crystal & space group & system & theory & remark & result \\
\hline
orthorhombic Nb2RhAu2(001) surface & Immm & 14.3 Å film & HISS+SOC & - & electronic density of states near the Fermi level (within about 0.2 eV) 0.620 states/eV per atom \\
KAgF5 & - & (100) film, about 13 Å thick (on the ordered crystal's own axes), with Br for the outermost F & hybrid DFT (HSE06) & - & electronic density of states near the Fermi level (within about 0.2 eV) 0.234 states/eV per atom \\
tetragonal MoCu & P4/mmm & - & MS1 & - & electronic density of states near the Fermi level (within about 0.2 eV) 0.727 states/eV per atom; mean Fermi velocity ⟨v_F⟩ 5.615 10⁵ m/s \\
hexagonal HfNiP(11-20) surface & P6_3/mmc & 3.7 Å film & DFT (PBEsol) & - & electronic density of states near the Fermi level (within about 0.2 eV) 0.814 states/eV per atom \\
orthorhombic LiO3 & Imm2 & - & DFT (PBEsol) & - & electronic density of states near the Fermi level (within about 0.2 eV) 0.188 states/eV per atom; mean Fermi velocity ⟨v_F⟩ 3.539 10⁵ m/s \\
MgCu3Ga2 & P63/mmc & (10-10) surface, 3.6 Å film & hybrid DFT (HSE06) & doubtful & electronic density of states near the Fermi level (within about 0.2 eV) 0.298 states/eV per atom \\
PtCu6 & R-3 & (11-20) surface, 10.2 Å film & DFT (PBEsol) & - & electronic density of states near the Fermi level (within about 0.2 eV) 0.376 states/eV per atom \\
Ta2Nb5 & - & (0001) surface slab, about 13 Å thick ({111} on the underlying cubic axes), with Mo for the outermost Ta & HISS & - & electronic density of states near the Fermi level (within about 0.2 eV) 0.978 states/eV per atom \\
rhombohedral SrLa2P(11-20) surface & R3m & 4.1 Å film & HISS & - & electronic density of states near the Fermi level (within about 0.2 eV) 1.067 states/eV per atom \\
orthorhombic Ti5Ru6Sb(001) surface & Immm & 13.0 Å film & DFT (r2SCAN) & - & electronic density of states near the Fermi level (within about 0.2 eV) 0.589 states/eV per atom \\
orthorhombic La3NiSi3(010) surface & Imm2 & 6.5 Å film & EV93 & - & electronic density of states near the Fermi level (within about 0.2 eV) 1.219 states/eV per atom \\
YMnSiN & P4/nmm & (100) surface, 7.2 Å film & DFT (PBEsol) & - & electronic density of states near the Fermi level (within about 0.2 eV) 0.544 states/eV per atom; spin polarization ratio near the Fermi energy -14.70 %; max. atomic spin moment m_s 2.546 μ_B \\
monoclinic Sc5S2(001) surface & C2/c & 15.5 Å film & DFT (r2SCAN) & - & electronic density of states near the Fermi level (within about 0.2 eV) 1.032 states/eV per atom \\
TiAuZn2 & F-43m & (110) surface, 6.6 Å film & hybrid DFT (HSE06) & - & electronic density of states near the Fermi level (within about 0.2 eV) 0.507 states/eV per atom \\
trigonal HfWN(11-20) surface & P3m1 & 6.2 Å film & DFT (PBEsol) & - & electronic density of states near the Fermi level (within about 0.2 eV) 0.586 states/eV per atom \\
tetragonal NbVB(100) surface & I4/mmm & 4.9 Å film & DFT (r2SCAN) & - & electronic density of states near the Fermi level (within about 0.2 eV) 0.984 states/eV per atom \\
orthorhombic MgLa3Pt2AuIn2 & Amm2 & - & hybrid DFT (HSE06) & - & electronic density of states near the Fermi level (within about 0.2 eV) 0.580 states/eV per atom \\
tetragonal Mn3Fe4 & I4/mmm & - & r2SCAN+rVV10 & - & electronic density of states near the Fermi level (within about 0.2 eV) 0.720 states/eV per atom; spin polarization ratio near the Fermi energy 37.03 %; max. atomic spin moment m_s 2.754 μ_B \\
Sr3InAlSi2 & Imm2 & (100) surface, 8.5 Å film & DFT (PBEsol) & - & electronic density of states near the Fermi level (within about 0.2 eV) 0.528 states/eV per atom \\
rhombohedral Sc4Ag2ZnGa(11-20) surface & R-3m & 9.5 Å film & DFT (r2SCAN) & - & electronic density of states near the Fermi level (within about 0.2 eV) 0.870 states/eV per atom \\
MgZr2Pt & - & (110) surface slab, about 12 Å thick, with In for the outermost Mg & DFT (PBEsol) & - & electronic density of states near the Fermi level (within about 0.2 eV) 0.751 states/eV per atom \\
tetragonal TiPd3Zn2(110) surface & P4/mmm & 8.1 Å film & HSE03 & - & electronic density of states near the Fermi level (within about 0.2 eV) 0.422 states/eV per atom; spin polarization ratio near the Fermi energy 9.08 %; max. atomic spin moment m_s 1.197 μ_B \\
Ca2PdAu & - & (010) surface slab, about 9 Å thick (on the ordered crystal's own axes) & DFT (LDA) & doubtful & electronic density of states near the Fermi level (within about 0.2 eV) 0.466 states/eV per atom \\
SrHfPd2 & P4/mmm & - & hybrid DFT (HSE06) & - & electronic density of states near the Fermi level (within about 0.2 eV) 0.481 states/eV per atom; mean Fermi velocity ⟨v_F⟩ 5.597 10⁵ m/s \\
tetragonal Sn4SbAs2 & I-42m & - & DFT (r2SCAN) & - & electronic density of states near the Fermi level (within about 0.2 eV) 0.322 states/eV per atom \\
tetragonal Pt5Pd3(110) surface & P4/mmm & 7.8 Å film & DFT (r2SCAN) & - & electronic density of states near the Fermi level (within about 0.2 eV) 1.649 states/eV per atom \\
tetragonal Nb4ZnSi(101) surface & P4/mcc & 7.8 Å film & OFR2 & - & electronic density of states near the Fermi level (within about 0.2 eV) 0.885 states/eV per atom \\
CoNi2Cu5 & R3m & - & DFT (r2SCAN) & - & electronic density of states near the Fermi level (within about 0.2 eV) 0.566 states/eV per atom; spin polarization ratio near the Fermi energy -43.35 %; max. atomic spin moment m_s 1.984 μ_B \\
hexagonal Hf6GaP2(10-10) surface & P-62m & 6.2 Å film & DFT (r2SCAN) & - & electronic density of states near the Fermi level (within about 0.2 eV) 1.235 states/eV per atom \\
Hf6AgSb2 & - & (10-10) surface slab, about 13 Å thick (on the ordered crystal's own axes) & DFT (PBEsol) & - & electronic density of states near the Fermi level (within about 0.2 eV) 0.938 states/eV per atom \\
tetragonal Ba2IrO4(001) surface & I4/mmm & 19.8 Å film & DFT (r2SCAN) & - & electronic density of states near the Fermi level (within about 0.2 eV) 0.521 states/eV per atom \\
CaAuCuGe2 & I-4m2 & (100) surface, 4.2 Å film & HSE03 & doubtful & electronic density of states near the Fermi level (within about 0.2 eV) 0.347 states/eV per atom \\